Pb5S2Se2Te in Amm2; PBEsol; energy measured from that of the I4mm ordering with an unlike-pair fraction of 60% 0.002 meV atom⁻¹